Relaxed structures from a DFT study of these cases:
- dimethylbis(methylcyclopentadienyl)hafnium adsorbed on a full inhibitor layer of butanethiol (bound by BuSH → C4H9S* + ½ H2; 5.7 per nm²) on bare Ru(0001)
- the reaction [C4H9S]* + Hf(MeCp)2Me2 → Me* + [C4H9S]Hf(MeCp)2Me (Hf(MeCp)2Me2 = dimethylbis(methylcyclopentadienyl)hafnium) at a full inhibitor layer of butanethiol (bound by BuSH → C4H9S* + ½ H2; 5.7 per nm²) on bare Ru(0001)
- the reaction Hf(MeCp)2Me2 → C14H19Hf* + H* (by C-H scission; Hf(MeCp)2Me2 = dimethylbis(methylcyclopentadienyl)hafnium) at a full inhibitor layer of butanethiol (bound by BuSH → C4H9S* + ½ H2; 5.7 per nm²) on bare Ru(0001)
- the reaction Hf(MeCp)2Me2 → Hf(MeCp)Me2* + MeCp* (Hf(MeCp)2Me2 = dimethylbis(methylcyclopentadienyl)hafnium) at a full inhibitor layer of butanethiol (bound by BuSH → C4H9S* + ½ H2; 5.7 per nm²) on bare Ru(0001)
- dimethylbis(methylcyclopentadienyl)hafnium adsorbed on a full inhibitor layer of butanethiol (bound by BuSH → C4H9S* + ½ H2; 5.7 per nm²), less one molecule per cell, on bare Ru(0001)
- the reaction Hf(MeCp)2Me2 → C14H19Hf* + H* (by C-H scission; Hf(MeCp)2Me2 = dimethylbis(methylcyclopentadienyl)hafnium) at a full inhibitor layer of butanethiol (bound by BuSH → C4H9S* + ½ H2; 5.7 per nm²), less one molecule per cell, on bare Ru(0001)
- the reaction [C4H9S]* + Hf(MeCp)2Me2 → Me* + [C4H9S]Hf(MeCp)2Me (Hf(MeCp)2Me2 = dimethylbis(methylcyclopentadienyl)hafnium) at a full inhibitor layer of butanethiol (bound by BuSH → C4H9S* + ½ H2; 5.7 per nm²), less one molecule per cell, on bare Ru(0001)
- the reaction Hf(MeCp)2Me2 → Hf(MeCp)Me2* + MeCp* (Hf(MeCp)2Me2 = dimethylbis(methylcyclopentadienyl)hafnium) at a full inhibitor layer of butanethiol (bound by BuSH → C4H9S* + ½ H2; 5.7 per nm²), less one molecule per cell, on bare Ru(0001)

They can include metastable forms and reference structures, such as a clean host or a free molecule. Learned potentials proposed many of the starting structures, and made any amorphous part.

A slab (C50H101HfRu100S9), relaxed in r2SCAN+rVV10 with the first 50 atoms held:
261
Lattice="13.485 0 0 -6.7425 11.6784 0 0 0 35" pbc="T T F"
Ru 0 1.557 6
Ru 2.697 1.557 6
Ru 5.394 1.557 6
Ru 8.091 1.557 6
Ru 10.788 1.557 6
Ru -1.349 3.893 6
Ru 1.348 3.893 6
Ru 4.045 3.893 6
Ru 6.742 3.893 6
Ru 9.439 3.893 6
Ru -2.697 6.229 6
Ru 0 6.229 6
Ru 2.697 6.229 6
Ru 5.394 6.229 6
Ru 8.091 6.229 6
Ru -4.046 8.564 6
Ru -1.349 8.564 6
Ru 1.348 8.564 6
Ru 4.045 8.564 6
Ru 6.742 8.564 6
Ru -5.394 10.9 6
Ru -2.697 10.9 6
Ru 0 10.9 6
Ru 2.697 10.9 6
Ru 5.394 10.9 6
Ru 1.348 0.779 8.126
Ru 4.045 0.779 8.126
Ru 6.742 0.779 8.126
Ru 9.439 0.779 8.126
Ru 12.136 0.779 8.126
Ru 0 3.114 8.126
Ru 2.697 3.114 8.126
Ru 5.394 3.114 8.126
Ru 8.091 3.114 8.126
Ru 10.788 3.114 8.126
Ru -1.349 5.45 8.126
Ru 1.348 5.45 8.126
Ru 4.045 5.45 8.126
Ru 6.742 5.45 8.126
Ru 9.439 5.45 8.126
Ru -2.697 7.786 8.126
Ru 0 7.786 8.126
Ru 2.697 7.786 8.126
Ru 5.394 7.786 8.126
Ru 8.091 7.786 8.126
Ru -4.046 10.121 8.126
Ru -1.349 10.121 8.126
Ru 1.348 10.121 8.126
Ru 4.045 10.121 8.126
Ru 6.742 10.121 8.126
Ru 5.387 1.556 10.237
Ru 8.088 1.551 10.239
Ru 10.783 1.559 10.24
Ru -1.359 3.893 10.247
Ru 1.358 3.883 10.249
Ru 6.735 3.9 10.244
Ru -2.701 6.234 10.23
Ru -0.008 6.221 10.23
Ru 8.09 6.23 10.243
Ru -4.051 8.569 10.239
Ru -1.347 8.557 10.239
Ru 1.356 8.555 10.247
Ru 4.052 8.565 10.236
Ru -2.708 10.902 10.239
Ru 0.003 10.905 10.243
Ru 2.702 10.899 10.232
Ru 0.009 1.553 10.258
Ru 2.691 1.569 10.251
Ru 4.042 3.894 10.255
Ru 9.446 3.895 10.251
Ru 2.698 6.231 10.258
Ru 5.401 6.24 10.253
Ru 6.737 8.571 10.269
Ru -5.392 10.902 10.265
Ru 5.397 10.9 10.259
Ru 1.354 0.784 12.343
Ru 4.053 0.775 12.294
Ru 6.772 0.774 12.315
Ru 9.431 0.768 12.294
Ru 12.127 0.781 12.317
Ru -0.005 3.134 12.315
Ru 5.398 3.096 12.312
Ru 8.073 3.15 12.295
Ru 10.776 3.109 12.321
Ru -1.337 5.437 12.302
Ru 4.048 5.424 12.314
Ru 9.413 5.435 12.323
Ru 1.334 5.476 12.295
Ru 6.755 5.464 12.284
Ru -2.679 7.745 12.306
Ru 0.004 7.792 12.312
Ru 2.703 7.772 12.324
Ru 8.086 7.774 12.319
Ru -4.02 10.121 12.327
Ru -1.34 10.116 12.296
Ru 1.339 10.13 12.311
Ru 4.043 10.112 12.315
Ru 2.688 3.147 12.354
Ru 5.428 7.771 12.351
Ru 6.748 10.175 12.351
S 5.362 1.506 14.049
S -4.022 8.485 14.016
S 4.027 8.571 14.029
S 0.007 9.314 14.03
S 10.646 1.561 14.074
S -0.144 4.614 14.108
S 3.601 4.304 14.298
S 8.517 4.395 14.257
S -5.872 11.32 14.322
H 6.243 4.63 15.121
H 7.099 6.183 15.141
H 2.073 6.009 15.203
H -0.115 1.631 15.29
H -2.165 4.253 15.32
H 8.664 1.467 15.408
C 7.195 5.115 15.358
H 3.525 1.818 15.498
C -0.047 0.596 15.629
C -1.154 4.506 15.644
C 2.868 5.378 15.61
H 12.426 0.191 15.698
C 4.484 1.319 15.66
C 9.712 1.292 15.668
H 4.293 0.246 15.759
C -4.478 8.19 15.773
H 7.928 8.363 15.803
C 3.885 8.882 15.85
C 0.177 9.132 15.842
H 9.851 0.227 15.874
H 3.716 6.016 15.881
H -1.589 6.586 15.858
H 9.202 7.125 15.936
H 5.847 9.719 15.892
H 3.296 9.799 15.925
H 1.095 8.56 15.993
H 1.049 11.061 16.149
H -0.74 3.673 16.219
H -0.668 8.522 16.167
H -0.698 11.034 16.177
H 3.308 8.056 16.269
C -1.103 5.792 16.438
H 5.762 8.057 16.433
C 5.251 9.024 16.491
H -3.933 10.118 16.525
C 0.187 10.49 16.509
H 9.934 3.2 16.596
H 1.458 4.083 16.592
H -0.058 6.095 16.573
H 5.285 2.989 16.727
H -2.682 8.898 16.731
H 1.713 0.867 16.834
H 6.27 1.54 16.85
C 5.234 1.9 16.839
C 10.178 2.158 16.816
C 2.418 4.566 16.811
C 7.618 4.858 16.796
C -3.764 9.066 16.78
C 0.699 0.467 16.948
H 11.265 2.1 16.904
H 8.655 5.19 16.931
H 3.133 3.755 16.991
H 7.62 3.778 16.987
H -5.925 11.083 17.194
H 6.753 6.638 17.602
H 5.701 5.24 17.705
H -2.853 5.579 17.679
C -1.766 5.629 17.805
C 6.743 5.565 17.82
H -0.063 2.248 17.887
H 1.696 6.298 17.875
C 5.182 9.497 17.945
C 0.208 10.412 18.033
H 4.573 10.409 17.993
C -0.008 1.174 18.102
C 4.54 1.53 18.147
H 3.481 1.802 18.075
H 8.452 1.799 18.058
C 9.545 1.76 18.147
C 2.319 5.417 18.075
H 12.442 0.821 18.16
H -1.474 4.664 18.235
C -4.285 8.772 18.186
H 8.107 8.868 18.181
H 2.339 10.091 18.172
H 4.562 0.441 18.265
H 3.316 5.805 18.313
H 1.391 8.609 18.272
H 6.183 9.798 18.266
H 9.794 0.716 18.378
H -4.081 7.724 18.434
H -1.629 7.723 18.359
H -0.714 9.938 18.386
H 0.199 11.433 18.431
C 1.415 9.661 18.566
H 3.628 8.15 18.675
C -1.402 6.74 18.778
H 5.269 7.558 18.902
C 4.646 8.454 18.917
H -0.332 6.717 19.006
H -3.911 10.731 19.024
H 9.759 3.706 19.071
H 0.752 4.298 19.077
C 7.218 5.337 19.249
C 10.008 2.664 19.283
H 5.081 3.291 19.289
C 1.767 4.654 19.271
H -2.615 9.572 19.316
C -3.698 9.684 19.251
H 1.707 1.28 19.434
C 5.149 2.203 19.367
H 11.092 2.601 19.409
H 8.221 5.747 19.392
C 0.664 0.955 19.451
H 6.209 1.95 19.474
H 2.384 3.779 19.491
H 7.265 4.271 19.483
H -1.946 6.65 19.722
H 1.471 9.691 19.653
H -6.089 11.574 19.723
H 4.639 8.827 19.943
H 6.558 5.811 19.979
H 0.156 1.507 20.244
H 9.548 2.39 20.234
H 1.743 5.277 20.168
H -4.103 9.465 20.241
H 4.637 1.904 20.285
H 8.002 0.344 20.405
H -0.472 8.631 20.49
H 3.476 10.56 20.761
H 2.156 7.958 21.036
H -1.031 11.214 20.951
C 8.539 0.224 21.334
C -0.711 9.069 21.447
C 2.981 11.151 21.515
C -0.995 10.43 21.693
H -0.077 6.443 22.02
C 2.305 8.224 22.089
H 6.228 1.621 22.192
H 3.383 8.345 22.238
H 7.455 2.839 22.501
C 8.2 0.839 22.57
H 1.994 7.355 22.679
C -0.783 8.359 22.671
C 7.113 1.841 22.79
C -0.645 6.883 22.84
Hf 1.177 10.014 22.849
H -1.631 6.409 22.852
C 3.365 11.27 22.866
C -1.219 10.578 23.083
H 4.2 10.772 23.335
C 9.172 0.432 23.514
H -1.458 11.496 23.598
C -1.091 9.3 23.68
H 6.818 1.887 23.839
H -0.147 6.626 23.777
H 9.186 0.708 24.558
H -1.204 9.08 24.73
C 1.562 9.598 25.019
H 2.63 9.67 25.248
H 1.236 8.585 25.279
H 1.043 10.279 25.704

A slab (C50H101HfRu100S9), relaxed in r2SCAN+rVV10 with the first 50 atoms held:
261
Lattice="13.485 0 0 -6.7425 11.6784 0 0 0 35" pbc="T T F"
Ru 0 1.557 6
Ru 2.697 1.557 6
Ru 5.394 1.557 6
Ru 8.091 1.557 6
Ru 10.788 1.557 6
Ru -1.349 3.893 6
Ru 1.348 3.893 6
Ru 4.045 3.893 6
Ru 6.742 3.893 6
Ru 9.439 3.893 6
Ru -2.697 6.229 6
Ru 0 6.229 6
Ru 2.697 6.229 6
Ru 5.394 6.229 6
Ru 8.091 6.229 6
Ru -4.046 8.564 6
Ru -1.349 8.564 6
Ru 1.348 8.564 6
Ru 4.045 8.564 6
Ru 6.742 8.564 6
Ru -5.394 10.9 6
Ru -2.697 10.9 6
Ru 0 10.9 6
Ru 2.697 10.9 6
Ru 5.394 10.9 6
Ru 1.348 0.779 8.126
Ru 4.045 0.779 8.126
Ru 6.742 0.779 8.126
Ru 9.439 0.779 8.126
Ru 12.136 0.779 8.126
Ru 0 3.114 8.126
Ru 2.697 3.114 8.126
Ru 5.394 3.114 8.126
Ru 8.091 3.114 8.126
Ru 10.788 3.114 8.126
Ru -1.349 5.45 8.126
Ru 1.348 5.45 8.126
Ru 4.045 5.45 8.126
Ru 6.742 5.45 8.126
Ru 9.439 5.45 8.126
Ru -2.697 7.786 8.126
Ru 0 7.786 8.126
Ru 2.697 7.786 8.126
Ru 5.394 7.786 8.126
Ru 8.091 7.786 8.126
Ru -4.046 10.121 8.126
Ru -1.349 10.121 8.126
Ru 1.348 10.121 8.126
Ru 4.045 10.121 8.126
Ru 6.742 10.121 8.126
Ru 8.093 1.548 10.244
Ru 5.389 1.555 10.239
Ru 10.781 1.557 10.238
Ru -1.359 3.893 10.244
Ru 6.731 3.901 10.246
Ru 9.446 3.893 10.248
Ru -2.699 6.232 10.231
Ru -0.004 6.218 10.23
Ru 5.399 6.236 10.245
Ru 8.088 6.229 10.242
Ru -4.051 8.57 10.234
Ru -1.349 8.556 10.241
Ru 4.057 8.566 10.242
Ru -2.707 10.903 10.24
Ru 0.005 10.901 10.244
Ru 2.698 10.903 10.226
Ru 0.009 1.556 10.264
Ru 2.689 1.572 10.253
Ru 1.359 3.887 10.259
Ru 4.036 3.895 10.259
Ru 2.702 6.232 10.263
Ru 1.361 8.557 10.252
Ru 6.736 8.568 10.266
Ru -5.393 10.908 10.259
Ru 5.392 10.901 10.259
Ru 1.353 0.785 12.339
Ru 4.048 0.771 12.295
Ru 6.774 0.768 12.313
Ru 9.427 0.759 12.308
Ru 12.128 0.781 12.317
Ru -0.02 3.132 12.318
Ru 5.394 3.095 12.315
Ru 8.062 3.146 12.29
Ru 10.779 3.117 12.312
Ru -1.336 5.427 12.279
Ru 4.046 5.425 12.318
Ru 9.414 5.444 12.313
Ru 1.299 5.477 12.316
Ru 6.764 5.457 12.293
Ru -2.685 7.75 12.304
Ru 0.008 7.785 12.302
Ru 2.701 7.768 12.332
Ru 5.419 7.778 12.344
Ru 8.084 7.777 12.315
Ru -4.025 10.12 12.321
Ru -1.344 10.119 12.299
Ru 1.336 10.121 12.311
Ru 4.041 10.096 12.311
Ru 6.74 10.174 12.344
Ru 2.686 3.146 12.367
S 5.382 1.473 14.032
S -4.039 8.504 14.01
S 0.026 9.277 14.035
S 10.658 1.597 14.053
S 4.141 8.611 14.084
S 8.397 4.489 14.212
S -0.004 4.664 14.174
S 3.651 4.282 14.299
S -5.857 11.329 14.312
H -1.429 6.473 14.945
H 7.114 6.318 15.189
H 0.048 1.691 15.317
H 6.227 4.786 15.291
H -2.162 4.893 15.251
C -1.24 5.47 15.339
H 2.093 5.892 15.293
C 7.206 5.255 15.43
H 5.711 9.696 15.479
C 0.031 0.644 15.628
H 8.839 1.725 15.587
C 2.962 5.336 15.649
H 12.476 0.316 15.686
C 4.713 1.252 15.733
C 9.906 1.544 15.746
H 3.692 1.639 15.67
C 4.689 9.366 15.687
H 3.769 6.048 15.838
C -4.462 8.351 15.792
H 7.954 8.58 15.848
C 0.454 9.13 15.811
H 4.059 10.249 15.818
H 4.664 0.169 15.883
H 1.303 8.442 15.857
H 0.071 11.228 15.904
H 9.173 7.293 16.023
H 1.755 10.806 16.033
H 10.04 0.509 16.075
H -0.408 8.667 16.302
C 0.756 10.511 16.365
H 10.23 3.529 16.474
H -3.85 10.291 16.46
H 5.494 3.035 16.618
H -2.586 9.078 16.551
C 10.516 2.508 16.74
H 11.608 2.458 16.688
H 1.734 3.947 16.735
H 5.154 7.521 16.681
C -3.657 9.244 16.711
H 1.801 0.744 16.847
H 6.571 1.655 16.752
C 5.517 1.956 16.805
C 7.778 5.02 16.819
H 8.832 5.326 16.829
C -0.709 5.53 16.755
H 0.255 6.05 16.755
C 0.758 0.417 16.943
C 2.668 4.502 16.884
C 4.613 8.45 16.888
H 3.454 3.749 17.007
H 7.778 3.944 17.034
H -0.524 4.52 17.141
H 3.572 8.169 17.081
H -1.896 7.249 17.237
H -5.949 11.019 17.153
H -2.632 5.733 17.695
C -1.677 6.269 17.673
H 7.043 6.838 17.69
H 0.114 2.211 17.934
H 5.991 5.457 17.938
C 7.044 5.767 17.923
C 0.64 10.587 17.881
H 1.902 6.173 18.022
H 6.29 9.241 17.971
C 0.104 1.131 18.119
C 5.211 9.125 18.124
H 12.535 0.839 18.175
C 4.957 1.645 18.191
H 3.881 1.86 18.198
H 8.957 2.245 18.202
C 10.052 2.182 18.158
C 2.598 5.339 18.16
C -4.026 8.96 18.166
H 4.819 10.148 18.208
H -0.38 10.309 18.17
H 0.771 11.633 18.184
H 3.578 5.798 18.336
H 1.533 8.659 18.33
H -5.092 9.17 18.311
H 5.048 0.571 18.376
H 10.299 1.136 18.385
H -3.904 7.889 18.362
H 2.664 10.013 18.361
C 1.643 9.711 18.61
H -3.329 10.833 19.003
H 10.35 4.126 19.068
C -1.147 6.448 19.089
H -0.225 7.038 19.086
H -2.145 9.524 19.072
H -1.731 3.062 19.167
C 10.663 3.09 19.216
H 5.511 3.503 19.158
H 1.201 4.066 19.222
C -3.208 9.76 19.165
H 6.718 2.228 19.318
C 5.642 2.427 19.301
C 7.685 5.545 19.288
H 8.708 5.931 19.299
H 5.321 7.34 19.348
C 0.783 0.827 19.447
H 1.828 1.15 19.44
C 2.183 4.522 19.376
C 4.946 8.363 19.414
H 7.736 4.482 19.533
H 2.894 3.712 19.564
H -0.918 5.485 19.551
H 3.876 8.304 19.625
H -1.871 6.962 19.727
H 1.532 9.775 19.694
H -5.969 11.43 19.651
H 8.368 0.525 20.021
H 7.134 6.05 20.084
H 10.362 2.789 20.221
H -3.497 9.545 20.196
H 0.283 1.328 20.279
H 5.237 2.169 20.283
H 2.131 5.136 20.278
H 5.43 8.839 20.27
H -0.65 11.407 20.407
H 3.745 10.785 20.847
C 8.86 0.618 20.975
H -0.332 8.808 21.011
C -0.74 10.966 21.388
C 3.248 11.567 21.4
H 2.307 8.505 21.505
C -0.582 9.598 21.704
C 8.504 1.515 22.016
H 7.694 2.23 21.987
C 2.334 8.912 22.522
C -1.047 11.653 22.588
C 10.321 0.326 22.703
H 5.507 1.033 22.688
H 3.389 8.989 22.805
Hf 1.293 10.879 22.823
C 9.419 1.35 23.084
C -0.803 9.424 23.092
H -0.31 7.345 23.249
H 1.875 8.16 23.173
H 4.373 11.612 23.321
C -1.085 10.7 23.634
C -0.8 8.127 23.83
H -1.824 7.8 24.029
H 10.135 3.028 24.184
C 9.478 2.166 24.33
H 8.494 2.546 24.608
H -1.285 10.908 24.674
H -0.291 8.206 24.792
C 1.551 10.917 25.05
H 9.868 1.591 25.169
H 2.614 10.904 25.316
H 7.851 0.11 25.545
H 1.09 10.033 25.504

A slab (C46H92HfRu100S8), relaxed in r2SCAN+rVV10 with the first 50 atoms held:
247
Lattice="13.485 0 0 -6.7425 11.6784 0 0 0 32.5" pbc="T T F"
Ru 0 1.557 6
Ru 2.697 1.557 6
Ru 5.394 1.557 6
Ru 8.091 1.557 6
Ru 10.788 1.557 6
Ru -1.349 3.893 6
Ru 1.348 3.893 6
Ru 4.045 3.893 6
Ru 6.742 3.893 6
Ru 9.439 3.893 6
Ru -2.697 6.229 6
Ru 0 6.229 6
Ru 2.697 6.229 6
Ru 5.394 6.229 6
Ru 8.091 6.229 6
Ru -4.046 8.564 6
Ru -1.349 8.564 6
Ru 1.348 8.564 6
Ru 4.045 8.564 6
Ru 6.742 8.564 6
Ru -5.394 10.9 6
Ru -2.697 10.9 6
Ru 0 10.9 6
Ru 2.697 10.9 6
Ru 5.394 10.9 6
Ru 1.348 0.779 8.126
Ru 4.045 0.779 8.126
Ru 6.742 0.779 8.126
Ru 9.439 0.779 8.126
Ru 12.136 0.779 8.126
Ru 0 3.114 8.126
Ru 2.697 3.114 8.126
Ru 5.394 3.114 8.126
Ru 8.091 3.114 8.126
Ru 10.788 3.114 8.126
Ru -1.349 5.45 8.126
Ru 1.348 5.45 8.126
Ru 4.045 5.45 8.126
Ru 6.742 5.45 8.126
Ru 9.439 5.45 8.126
Ru -2.697 7.786 8.126
Ru 0 7.786 8.126
Ru 2.697 7.786 8.126
Ru 5.394 7.786 8.126
Ru 8.091 7.786 8.126
Ru -4.046 10.121 8.126
Ru -1.349 10.121 8.126
Ru 1.348 10.121 8.126
Ru 4.045 10.121 8.126
Ru 6.742 10.121 8.126
Ru 5.388 1.558 10.236
Ru 8.095 1.554 10.244
Ru 10.789 1.558 10.235
Ru -1.359 3.891 10.243
Ru 6.738 3.899 10.248
Ru -2.706 6.242 10.229
Ru -0.005 6.224 10.232
Ru 5.399 6.233 10.247
Ru -4.047 8.57 10.235
Ru 4.052 8.563 10.231
Ru -5.389 10.908 10.249
Ru -2.7 10.906 10.237
Ru 0.005 10.906 10.247
Ru 2.705 10.905 10.238
Ru 0.006 1.545 10.257
Ru 2.685 1.561 10.256
Ru 1.359 3.884 10.254
Ru 4.042 3.889 10.257
Ru 9.446 3.895 10.256
Ru 2.697 6.228 10.262
Ru 8.094 6.231 10.253
Ru -1.357 8.557 10.255
Ru 1.354 8.557 10.25
Ru 6.746 8.565 10.256
Ru 5.394 10.901 10.266
Ru 1.351 0.776 12.301
Ru 4.025 0.766 12.319
Ru 6.787 0.778 12.314
Ru 9.453 0.766 12.312
Ru 0.01 3.116 12.317
Ru 5.41 3.103 12.317
Ru 10.789 3.101 12.325
Ru 8.085 3.16 12.314
Ru -1.355 5.449 12.289
Ru 4.042 5.416 12.325
Ru 9.428 5.427 12.319
Ru 1.324 5.469 12.309
Ru 6.744 5.465 12.28
Ru -2.697 7.765 12.327
Ru 0.001 7.801 12.321
Ru 2.696 7.763 12.32
Ru 5.432 7.763 12.332
Ru 8.068 7.791 12.333
Ru -4.041 10.135 12.306
Ru -1.341 10.117 12.306
Ru 1.343 10.132 12.315
Ru 4.048 10.118 12.321
Ru 6.762 10.159 12.287
Ru 12.184 0.746 12.355
Ru 2.697 3.137 12.365
S 5.39 1.496 14.019
S 4.065 8.535 13.993
S 10.748 1.535 14.073
S -0.17 4.634 14.06
S -4.079 8.625 14.067
S 0.018 9.33 14.051
S 3.572 4.276 14.319
S 8.631 4.398 14.277
H 7.12 6.28 14.762
H -4.24 11.403 14.868
H -5.825 10.723 15.083
H 6.471 4.731 15.339
C 7.375 5.342 15.271
H 2.377 6.176 15.266
H 8.822 1.371 15.457
H -1.958 4.049 15.471
H 5.139 10.568 15.489
C 2.583 5.159 15.61
C -4.851 10.828 15.577
C 9.877 1.203 15.687
H 1.596 1.82 15.741
H 3.812 1.806 15.743
C -0.997 4.512 15.697
H 1.635 4.631 15.699
H -1.78 6.499 15.716
C -4.223 9.461 15.739
C 4.827 1.402 15.771
C 4.16 8.695 15.82
H 10.032 0.135 15.851
C 0.14 9.135 15.878
H 4.774 0.333 16
H 0.848 8.317 16.04
H 3.151 8.981 16.136
H 6.19 9.324 16.135
H -3.198 9.52 16.118
H 0.017 11.257 16.088
H 0.038 1.141 16.154
H 4.385 7.7 16.208
H -0.849 8.801 16.201
C 5.182 9.746 16.215
H -0.4 3.823 16.303
C -1.164 5.86 16.363
H -4.804 8.789 16.38
H 1.613 10.615 16.358
C 1.053 1.295 16.535
H 5.683 3.228 16.463
H 8.917 6.194 16.49
H -0.188 6.349 16.455
H 10.141 3.102 16.61
C 7.995 5.615 16.631
C 0.554 10.428 16.556
H 6.737 1.838 16.67
C 5.694 2.17 16.743
H 4.32 5.565 16.812
C 10.34 2.054 16.851
C 3.326 5.121 16.93
C -5.021 11.638 16.855
H 11.422 1.958 17
H 8.296 4.66 17.084
H 6.747 7.294 17.127
H 3.491 4.077 17.22
H 2.699 0.13 17.323
H 1 1.953 17.406
H -2.761 5.198 17.64
C 7.062 6.349 17.585
C 4.927 10.284 17.619
H -5.616 11.071 17.584
C -1.804 5.718 17.742
H 6.151 5.758 17.714
H 3.898 10.652 17.663
H 2.468 6.9 17.774
H -2.671 7.705 17.83
H 5.561 11.16 17.786
H 8.534 1.654 17.944
C 2.569 5.842 18.041
C 9.609 1.707 18.148
H 1.546 5.446 18.098
C 0.291 10.421 18.062
C 5.191 2.016 18.177
H 4.125 2.274 18.209
H -0.775 10.227 18.235
H -1.176 5.075 18.372
C -2.024 7.058 18.431
H 9.905 0.709 18.488
H 5.25 0.963 18.472
H 0.946 8.388 18.49
H 0.488 11.423 18.456
H -1.078 7.585 18.579
H 4.5 8.387 18.591
H 6.177 8.902 18.72
C 5.146 9.259 18.721
H 2.196 9.608 18.706
C 1.128 9.408 18.832
H 5.872 3.938 18.903
C 7.703 6.603 18.943
H 8.551 7.288 18.859
H -0.004 0.654 19.02
H 9.473 3.703 18.981
H 7.017 2.628 19.178
C 5.955 2.881 19.169
C 9.874 2.723 19.252
H -3.231 10.951 19.302
H 10.945 2.838 19.431
C 3.249 5.709 19.397
H 8.076 5.67 19.374
H 4.269 6.103 19.367
H -2.494 6.933 19.409
H 1.115 3.013 19.638
H 3.317 4.66 19.701
H 6.997 7.033 19.657
H 4.937 9.677 19.709
H -5.765 10.089 19.835
C -0.222 1.249 19.892
H 0.907 9.441 19.901
H 9.409 2.421 20.193
C 0.355 2.499 20.208
H 5.568 2.762 20.182
H 2.706 6.25 20.176
H -2.427 9.663 20.198
C -2.92 10.635 20.3
H 3.331 1.83 20.365
H -2.18 11.347 20.667
C -5.419 10.223 20.849
C 12.342 0.925 20.923
H 11.712 0.049 20.959
C -4.088 10.525 21.222
C 3.029 1.921 21.413
C -0.197 2.931 21.434
H 2.891 2.99 21.612
Hf 1.146 0.809 21.902
C 12.344 1.972 21.874
H 3.87 1.574 22.023
H 0.069 3.834 21.964
C 7.286 10.084 22.027
H 6.239 9.827 22.072
C -4.061 10.603 22.635
H 10.523 2.595 22.789
C 11.452 2.088 23.064
C -5.351 10.314 23.132
H -3.196 10.859 23.23
H 11.187 1.109 23.464
H 11.922 2.665 23.86
C 1.04 1.471 24.041
H 0.958 2.561 24.109
H -5.642 10.304 24.171
H 0.21 1.052 24.619
H 1.961 1.176 24.555
